(100) CuFeSb surface [#129], t_film = 7.7 Å / HSE06 / net magnetic moment: 1.06 μB/atom
(100) Pt₄Ni₃Ga surface [#139], t_film = 5.8 Å / HSE06 (remark: doubtful: the cells may be in different spin or electronic states, so their differences needn't come from the stated change) / net magnetic moment: 0.57 μB/atom